First-principles data

Formula	System	Method	Result
intermediate in the aqueous cleavage of the Ge-O bond of Ge(GeH3)3-OGeH3 (a cluster model of germanium's native oxide) by HF with H3O⁺	3 further explicit waters, etchant at 1 mol/L, its parts already together, associative path; at this point: adduct	B3LYP-D4/C-PCM	Ge–O(leaving group) distance 2.413 Å; new-bond length d(Ge–F) 1.991 Å; ∠(new bond, bond to LG) 179 degrees
first intermediate in H$_3$PO$_4$-induced Ge–O bond rupture in water for a Ge(OH)–OGeOH cluster representing GeO	3 further explicit waters, etchant at 1 mol/L, associative path; at this point: adduct	B3LYP-D4/C-PCM	Ge–O(leaving group) distance 1.899 Å